Computed values

Compound & System & Theory & Shortest non-bonded adsorbate C to surface C distance [Å] & Largest change in C-H bond length on adsorption [Å] & Largest change in C-O bond length on adsorption [Å] & Largest change in O-H bond length on adsorption [Å] \\
\hline
acetic acid adsorbed on a free sheet of graphene & 0.77 intact molecules per nm² & r2SCAN+rVV10 & 3.22 & 0.002 & 0.002 & 0.001 \\